DFT results

## C-type Y₂O₃, antimony-for-yttrium substitution, charge +1, spin 1/2, on the Y site with 6 O at a mean 2.28 Å, about C3 symmetry, nucleus: Sb with 6 O at 2.12 to 2.22 Å, part of the defect and with the most spin
PBEsol on HSE06 geometries results
remark: this charge is never the stable one; the isotropic part lacks core polarization; in a test radical the isotropic part was over 25% off the all-electron value
A_iso(¹²¹Sb): 13348 MHz
anisotropic ¹²¹Sb hyperfine constant b (A∥ = a + 2b): 14.5 MHz